First-principles data

[r2SCAN] BaSrZrMnO6 (space group Pmmm) (remark: not the ground state; doubtful: it includes the strain energy of another functional's geometry): E_mix (ref. Sr2ZrMnO6 and Ba2ZrMnO6, both P4/mmm) = 3.371 meV atom⁻¹